Computed values

| compound | space group | system | functional | WF [eV] |
|---|---|---|---|---|
| V3Mo3Al | P-1 | (100) surface, 10.2 Å film | r2SCAN meta-GGA | 4.33 |
| Ag4Al3 | - | (100) thin film, ~11 Å thick ({211} of the parent cubic lattice), outermost Ag replaced by Cu | r2SCAN meta-GGA | 4.52 |
| Ca5Ag4Zn | - | (101) thin film, ~7 Å thick ({510} of the parent cubic lattice), outermost Ag replaced by Cu | N12 | 2.98 |
| SrMgGa4 (11-20) surface | P6/mmm | 9.1 Å slab | mBEEF | 3.77 |